Within r²SCAN, an O atom (bonded to 3 Ga; 2.66 Å from the defect) at an O vacancy holding one H (charge -1; as H on metal; the missing O was bonded to 3 Ga; nearest metals Ga at 1.7 Å, Ga at 1.9 Å, Ga at 2.1 Å, Ga at 3.1 Å and Ga at 3.3 Å) in am-Ga₂O₃ (remark: not checked against measurements; a learned potential made the glass; metals trap two of the electrons; includes a lasting rearrangement of the glass; without the cell's charged background, about 0.2 eV higher per unit of positive charge; with the core hole its sign may differ) is found to have an initial-state O 1s binding-energy shift (relative to its element's mean in the defect-free film) of -0.12 eV and an initial-state O 1s binding-energy shift (relative to the same atom without the defect) of 0.12 eV.